Simulation summary

Calculations on bulk zinc blende (F-43m) AlN with LDA on r2SCAN+rVV10 geometries (remark: not checked against measurements) yield an energy relative to the bulk wurtzite (P63mc) phase of 45.3 meV per cation.
With r2SCAN ΔSCF on r2SCAN+rVV10 geometries, we obtain for a surface O atom (bonded to H and Al, and to Si of the adsorbate; 0.2 Å below the adsorbate-free surface's top heavy atom) beside intact adsorbed SiF4 on OH-terminated amorphous Al₂O₃ (7.2 OH nm⁻²) (coverage 0.90 per nm²) (remark: its lab check passed, but had no case like this; one small patch, and a learned potential made the glass; the surface is metastable, as it has a lower form; a bond of the surface opens) a core-level O 1s binding energy (from the vacuum level of the adsorbate-free surface, calibrated to one measured line) of 539.45 eV, a core-level O 1s binding-energy shift (relative to the substrate's own line) of 3.42 eV, an initial-state part of the O 1s shift (relative to the substrate's own line) of 2.31 eV and a final-state (screening) part of the O 1s shift (relative to the substrate's own line) of 1.11 eV.